DFT results

orthorhombic BaAg2(011) on a X1-La2SiO5(10-1) substrate
functional: r²SCAN+rVV10
shortest distance across: 2.59 Å
interface dipole: -0.28 eV

fcc Pd(110) on a cubic RbGeI3(110) substrate
functional: r²SCAN+rVV10
shortest distance across: 2.38 Å
interface dipole: -0.64 eV

P63/mmc Ti2AlN(0001) on P-3m1 CaMg2N2(0001)
functional: r²SCAN+rVV10
shortest distance across: 2.07 Å
interface dipole: 3.74 eV

cubic RuAl(100) on a hexagonal Si3N4(10-10) substrate
functional: r²SCAN+rVV10
shortest distance across: 2.14 Å
interface dipole: -1.18 eV

orthorhombic CrB(010) on a monoclinic Al2O3(100) substrate
functional: r²SCAN+rVV10
shortest distance across: 2.07 Å
interface dipole: 1.06 eV

Aem2 Ta3S2(010) on P-43m Cu3NbS4(110)
functional: r²SCAN+rVV10
shortest distance across: 2.26 Å

Pm-3m FeNi3(100) on P2/c InTaO4(010)
functional: r²SCAN+rVV10
shortest distance across: 1.95 Å
interface dipole: 0.73 eV

rhombohedral Bi4Te3(10-14) on a SiO2(101) (I-42d) substrate
functional: r²SCAN+rVV10
shortest distance across: 2.14 Å

hcp Tl(10-11) on a rhombohedral RbSmS2(0001) substrate
functional: r²SCAN+rVV10
shortest distance across: 3.55 Å
interface dipole: 1.58 eV

B2 TiTc(111) on a rhombohedral YOF(0001) substrate
functional: r²SCAN+rVV10
shortest distance across: 2.42 Å
interface dipole: 0.84 eV

cubic MgPd(110) on a cubic PtP2(110) substrate
functional: r²SCAN+rVV10
shortest distance across: 2.32 Å
interface dipole: -1.01 eV

cubic TiIr3(100) on a rock-salt MgO(100) substrate
functional: r²SCAN+rVV10
shortest distance across: 2.35 Å
interface dipole: 1.74 eV

Pm-3n Nb3Sn(100) on Fm-3m BaSe(100)
functional: r²SCAN+rVV10
shortest distance across: 2.62 Å
interface dipole: 1.18 eV

orthorhombic ZrGe2(001) on an orthorhombic LaGaO3(100) substrate
functional: r²SCAN+rVV10
shortest distance across: 1.96 Å
interface dipole: 0.14 eV

Fm-3m ScSb(100) on P212121 BaGeO3(001)
functional: r²SCAN+rVV10
shortest distance across: 2.11 Å
interface dipole: 2.55 eV

I4/mmm Mn2Au(001) on Fm-3m VN(100)
functional: r²SCAN+rVV10
shortest distance across: 1.91 Å